First-principles data

Cs$_{4}$AuBr$_{2}$Cl (P2/m, monoclinic) | DFT (r2SCAN) | formation energy -1.69 eV/atom
YAlO3 (P21/m) | DFT (r2SCAN) | formation energy -3.57 eV/atom [expt.: YAlO3 (perovskite, Pnma): formation enthalpy = -1813.4 kJ/mol (298 K)]
In$_{4}$N$_{2}$PAs (P3m1, trigonal) | DFT (r2SCAN) | density 5.909 g/cm³ | mean distance to the nearest neighbour 2.313 Å | lattice constant a 3.874 Å | lattice constant c 12.82 Å | mean distance from the In site to its first shell of neighbours 2.355 Å
Au$_{3}$InSb$_{2}$ (I4/mmm, tetragonal) | SevenNet-l3i5 (machine-learned potential) | shear modulus (Hill average) 10.30 GPa | Young's modulus (Hill average) 29.48 GPa | elastic constant C11 91.91 GPa | elastic constant C12 79.72 GPa | elastic constant C13 58.00 GPa | elastic constant C33 79.55 GPa
In$_{2}$B$_{5}$N$_{4}$As$_{3}$ (Cm, monoclinic) | MACE-MPA-0 (machine-learned potential) (remark: without LO-TO splitting) | highest zone-center phonon 1105 cm-1
Zn$_{2}$SnSiAs$_{4}$ (I$\bar{4}$2m, tetragonal) | HISS | calculated band gap 1.10 eV
WTiN (P2/m) | PET-OMAD-S (machine-learned potential) | lowest optical phonon at the zone centre (negative if imaginary) 123.9 cm⁻¹
AgRu$_{7}$ (P4/mmm, tetragonal) | SevenNet-0 (machine-learned potential) | volume 14.5 Å³/atom